Calculated properties

With r2SCAN, we obtain for the Be$_{3}$W–amorphous HfO$_{2}$ interface (remark: a learned potential made the glass; this method failed a lab check: effective work function on HfO₂) an effective work function of 3.669 eV.